Formula & Symmetry & Functional & B_0 [GPa] \\
\hline
V-Ga compound V₅Ga & Cmmm, orthorhombic & PET-OMat-S (machine-learned potential) & 165 \\
In5GaAlAsSb6 & Cm & DFT-PBEsol & 46 \\
Ga2Al2AsBi3 & P3m1 & optPBE-vdW & 39 \\
Sn₂GeS₃Se₃ & P3m1, trigonal & PET-OMat-S+D3(BJ) (machine-learned potential) & 38 \\